According to TASK, ordered Ba₀.₅Ca₀.₅As (No. 187) has a theoretical energy gap of 0.81 eV. At the HSE06 hybrid DFT level, YbPd₂Pt (No. 123) shows a theoretical energy gap of 0.00 eV. At the HISS level, NiAgIn₂ (No. 44) shows a theoretical energy gap of 0.00 eV. According to optPBE-vdW, PrLiIn₅ (No. 123) has a theoretical energy gap of 0.00 eV.